trigonal ordered Cd0.5Zn0.5S(11-20) (P3m1), d_slab = 9.8 Å by PBEsol => ionization potential (IP) 6.0 eV
CrB-type zirconium monosilicide by PBE (remark: doubtful) => mean magnitude of the group velocity on the Fermi surface 4.861 10⁵ m/s
1T-hafnium disulfide, isolated sheet, 2-layer-thick film by LDA => CBM depth below vacuum 5.5 eV
monoclinic CrO6Te (Pm) by HSE06 => calculated direct band gap 2.727 eV
monoclinic Cd2IP3(001) (C2/c), d_slab = 7.4 Å by PBE => ionization potential (IP) 4.7 eV
rhombohedral ordered Ge0.75Si0.25 (R-3m), neutral Ge_Si center, biaxially strained by +1% in the (0001) plane ({111} in cubic notation), cell of 32 atoms by GFN1-xTB (tight binding) => calculated electronic gap between occupied and empty levels 0.058 eV
tetragonal GeLaNi2Si (I4mm) by SevenNet-0 (machine-learned potential) => cell volume per atom 17 Å^3/atom
Al5P2As3 (Cm), (010) surface, 5.9 Å film by revPBE+D3(BJ) => CBM depth below vacuum 5.0 eV
Fe5Co4Ni (Cmmm) by PBEsol => unit-cell edge length a 3.941 Å, cell parameter along the b axis 19.68 Å, c-axis length 2.830 Å
tetragonal magnesium scandium selenide (MgSc2Se4) (I41/amd), Bi_Mg center, substitution level 1/4 by LAK (remark: doubtful: it includes the strain energy of another functional's geometry) => energy of substitution 3.9 eV
tetragonal lead tetrafluoride (PbF4) (I4/mmm), isolated sheet, 1 ML by PBE+D3 => calculated bandgap energy 2.9 eV
cubic CdMn2S4 (Fd-3m) by PBEsol (remark: not the ground state) => mean density of states in a window of roughly ±0.4 eV centred on EF 0.555 states/eV per atom, near-EF spin polarization 50.85 %, largest local spin magnetic moment μ_spin 3.622 μB
orthorhombic ordered MoS1.5Se0.5 (Pmn21), Cl_S center (site 3 of 3), substitution level 1/12 by PBE+D3(BJ) => unit-cell edge length a 3.184 Å, cell parameter along the b axis 12.31 Å, c-axis length 5.508 Å, average distance from the dopant site to its 3 nearest neighbors 2.523 Å, relative change in volume per atom 0.284 %
orthorhombic O4TiV(100) (Cmmm), d_slab = 6.5 Å by PBE => magnetic moment 0.2 μB per atom
orthorhombic Ge2Pt3(100) (Cmcm), d_slab = 5.3 Å by optB88-vdW => mean density of states in a window of roughly ±0.2 eV centred on EF 0.520 states/eV per atom
GeSe, neutral Ge vacancy in a sheet, 36-atom cell by PBE => calculated maximum gap around the Fermi energy 1.219 eV, calculated electronic gap between occupied and empty levels 0.000 eV